| Formula | Method | Remark | Result |
|---|---|---|---|
| cubic LiCl (100) on top of cubic Sc2O3 (100) | r2SCAN+rVV10 | - | work of separation 0.749 J/m²; shortest distance across 1.78 Å; interface dipole -0.587 eV |
| P42/mnm GeO2(100) on C2/m Al2O3(100) | r2SCAN+rVV10 | - | work of separation 0.626 J/m²; shortest distance across 1.89 Å; interface dipole 0.827 eV |
| trigonal MgO2H2 (0001) on top of cubic ZrO2 (111) | r2SCAN+rVV10 | - | work of separation 0.409 J/m²; shortest distance across 1.87 Å; interface dipole -0.604 eV |
| rhombohedral PdCoO2 (01-15) on top of TiSi2 (010) (Fddd) | r2SCAN+rVV10 | - | work of separation 3.54 J/m²; shortest distance across 1.70 Å; contact potential -0.0523 eV |
| tetragonal SnF4 (001) on top of cubic CdS (100) | r2SCAN+rVV10 | - | work of separation 0.736 J/m²; shortest distance across 2.28 Å; interface dipole 1.52 eV |
| tetragonal Cu2ZnSiTe4 (103) on top of β-Ba2TiO4 (010) | r2SCAN+rVV10 | - | work of separation 0.983 J/m²; shortest distance across 1.62 Å; interface dipole 2.36 eV |
| cubic LiCl (100) on top of cubic TbNiSb (110) | r2SCAN+rVV10 | - | work of separation 0.529 J/m²; shortest distance across 2.80 Å; interface dipole -0.805 eV |
| rutile IrO2 (100) on top of tetragonal TiH2 (112) | r2SCAN+rVV10 | - | work of separation 4.40 J/m²; shortest distance across 1.67 Å; contact potential 2.73 eV |
| tetragonal ZrO2 (100) on top of SiC (110) (F-43m) | r2SCAN+rVV10 | - | work of separation 2.33 J/m²; shortest distance across 1.71 Å; interface dipole -3.17 eV |
| F-43m ZnTe(110) on P41212 TeO2(101) | r2SCAN+rVV10 | - | work of separation 0.264 J/m²; shortest distance across 1.94 Å; interface dipole 0.587 eV |
| cubic Ta3Al2C (100) on top of trirutile MgSb2O6 (001) | r2SCAN+rVV10 | this method failed a lab check: work of separation | work of separation 4.51 J/m² |
| tetragonal PbClF (001) on top of SnSe (010) (Cmcm) | r2SCAN+rVV10 | - | work of separation 0.303 J/m²; shortest distance across 3.45 Å; interface dipole -0.134 eV |
| Fm-3m Mg2Ge(110) on I41/a HfGeO4(112) | r2SCAN+rVV10 | - | work of separation 1.90 J/m²; shortest distance across 1.90 Å; interface dipole -0.859 eV |
| P-3m1 CaI2(0001) on Immm Sr2PdO3(001) | r2SCAN+rVV10 | - | work of separation 0.255 J/m²; shortest distance across 3.50 Å; interface dipole 0.0213 eV |
| tetragonal ZnF2 (100) on top of zircon-type NbBO4 (110) | r2SCAN+rVV10 | - | work of separation 1.82 J/m²; shortest distance across 1.88 Å; interface dipole -0.301 eV |
| tetragonal ZrO2 (001) on top of tetragonal SnO2 (100) | r2SCAN+rVV10 | - | work of separation 1.95 J/m²; shortest distance across 2.00 Å; interface dipole -0.648 eV |
| two-layer LiTa2S4 slab | r2SCAN+rVV10 | this method failed a lab check: work of separation | work of separation 0.407 J/m² |
| fcc Al (100) on top of orthorhombic SrHfO3 (010) | r2SCAN+rVV10 | this method failed a lab check: work of separation | work of separation 1.29 J/m² |
| cubic CdS (100) on top of hexagonal MoTe2 (0001) | r2SCAN+rVV10 | - | work of separation 0.328 J/m²; shortest distance across 3.12 Å; interface dipole 0.454 eV |
| P6/mmm MgB2(10-11) on F-43m ZnS(110) | r2SCAN+rVV10 | this method failed a lab check: work of separation | work of separation 1.06 J/m² |
| Fm-3m SrS(100) on F-43m InP(100) | r2SCAN+rVV10 | - | work of separation 0.773 J/m²; shortest distance across 2.69 Å; interface dipole -1.38 eV |
| cubic Xe (110) on top of hexagonal Ba4Ta2O9 (0001) | r2SCAN+rVV10 | - | work of separation 0.226 J/m²; shortest distance across 3.30 Å; interface dipole 0.290 eV |
| rock-salt MgO (100) on top of orthorhombic PtGeSe (010) | r2SCAN+rVV10 | - | work of separation 0.431 J/m²; shortest distance across 2.91 Å; interface dipole -0.300 eV |
| cubic KCl (100) on top of tetragonal Ag2BaGeS4 (001) | r2SCAN+rVV10 | - | work of separation 0.253 J/m²; shortest distance across 3.16 Å; interface dipole -0.878 eV |